Calculated properties

dissociative ionization of gas-phase SiF(NCO) by electron impact to give Si(NCO)⁺ + F + 2e⁻ by CCSD(T)//ωB97X-D3(BJ) (remark: not checked against measurements) -> thermochemical threshold energy at 0 K 13.25 eV
gas-phase dissociative electron attachment e⁻ + MePO3H2 → CH2P(O)(OH)2 + H⁻, parent molecule: methylphosphonic acid by PBE0-D3(BJ)//ωB97X-D3(BJ) (remark: not checked against measurements) -> thermochemical threshold energy at 0 K 3.70 eV
gas-phase dissociative electron attachment e⁻ + TaPhF4 → TaF4 + Ph⁻ by ωB97M-V//ωB97X-D3(BJ) (remark: not checked against measurements) -> thermochemical threshold energy at 0 K 2.39 eV
gas-phase ion-pair formation e⁻ + SbMe2(iPr) → SbMe(iPr)⁺ + CH3⁻ + e⁻ by r2SCAN-D4//ωB97X-D3(BJ) (remark: not checked against measurements) -> thermochemical threshold energy at 0 K 9.70 eV
the gas-phase dissociative ionization e⁻ + GaCl2(NSi2H6) → GaCl(NSi2H6) + Cl⁺ + 2 e⁻ by r2SCAN-D4//ωB97X-D3(BJ) (remark: not checked against measurements) -> thermochemical threshold energy at 0 K 17.24 eV
electron-induced heterolytic cleavage CBr2 → CBr⁺ + Br⁻ in the gas phase by CCSD(T)//ωB97X-D3(BJ) (remark: not checked against measurements) -> thermochemical threshold energy at 0 K 8.01 eV
dissociative electron attachment to gas-phase CHF2Cl yielding CF2Cl⁻ + H by CCSD(T)//ωB97X-D3(BJ) (remark: not checked against measurements) -> thermochemical threshold energy at 0 K 2.29 eV
gas-phase dissociative ionization e⁻ + GaMe2(SH) → GaMe(SH) + CH3⁺ + 2 e⁻ by ωB97M-V//ωB97X-D3(BJ) (remark: not checked against measurements) -> thermochemical threshold energy at 0 K 12.93 eV